Computed values

crystal & case & functional & remark & ¹⁷O C_Q [MHz] \\
\hline
amorphous InGaZnO4 of low density (5.53 g/cm³) & O atom (bonded to 1 In and 2 Ga; 2.51 Å from the defect) at an O vacancy holding one H (charge +1; as H on metal; the missing O was bonded to 1 In, 2 Ga and 1 Zn; nearest metals Ga at 1.7 Å, In at 2.5 Å, Ga at 2.6 Å, Zn at 2.7 Å and Ga at 3.4 Å) & HSE06 on r2SCAN geometries & such values missed their lab check; a learned potential made the glass & 5.87 \\